Computed values

Calculations on CaLa2RuO6 [P2_1/c, monoclinic] with PBEsol yield a maximum site-projected spin moment of 1.196 Bohr magnetons.
Calculations on the (110) face of Tl2RuCl2Br4 [C2/m, monoclinic] (film thickness 5.7 Å) with HSE06 yield a maximum site-projected spin moment of 1.523 Bohr magnetons.
Calculations on MnCr2TiSe6 [R3, rhombohedral] with SCAN+rVV10 yield a maximum site-projected spin moment of 4.215 Bohr magnetons.
Calculations on the (110) face of MnAgAl2 [P4/mmm, tetragonal] (film thickness 5.9 Å) with LDA yield a maximum site-projected spin moment of 3.280 Bohr magnetons.
With HSE06, we obtain for manganese on the nickel site (Mn_Ni) (site 1 of 2) in BaNi4O8 [R-3m, rhombohedral] (sublattice concentration 1/8) (remark: doubtful: the cells may be in different spin or electronic states, so their differences needn't come from the stated change) a maximum site-projected spin moment of 2.740 Bohr magnetons.
With PBEsol, we obtain for CsVMo2O8 [P-3, trigonal] a maximum site-projected spin moment of 1.324 Bohr magnetons.
Calculations on the (11-20) face of LaNiO3 [R-3c, rhombohedral] (film thickness 8.1 Å) with HSEsol yield a maximum site-projected spin moment of 1.066 Bohr magnetons.
With PBEsol, we obtain for the (010) face of double perovskite Ca2FeOsO6 (film thickness 8.3 Å) (remark: doubtful) a maximum site-projected spin moment of 3.293 Bohr magnetons.